First-principles data

According to HSE06, ordered Cd0.5Zn0.5Se0.5Te0.5 (space group Pm) has a calculated largest energy gap near the Fermi level of 1.571 eV and a calculated E_LUMO − E_HOMO of 1.571 eV.
At the PBEsol level, a neutral cadmium monovacancy in ordered Mg0.25Cd0.25Zn0.5O (space group R3m) (32-atom cell, from the pure elements) shows an E_form of 4.53 eV.
At the HISS level, the (010) KZrSe2F surface (space group P21/m) (3.8 Å film) shows an electron affinity of 3.54 eV.
At the LDA level, the (010) ordered InP0.5As0.5 surface (space group Cm) (10.6 Å film) shows an ionisation energy of 5.13 eV.
According to MACE-MPA-0+D3(BJ) (machine-learned potential), Ag substituting for Sr (site 2 of 2) in alpha-SrSiO3 (space group C2/c) (1 in 6) has a ΔE_sub of 7.67 eV.
At the PBEsol level, the (10-10) Mn2Rh3Sb surface (space group P-3m1) (11.3 Å film) shows an E_vac − E_F of 4.27 eV.
At the HSE03 level, the (10-10) surface of RbK2I3 (space group P-3m1) (13.1 Å film) shows an electron affinity of 1.93 eV.
At the PET-OMat-S (machine-learned potential) level, Fe substituting for Cr (site 1 of 2) in HfNb2Cr2N5 (space group R3m) (1 in 8) shows a ΔE_sub of 1.27 eV.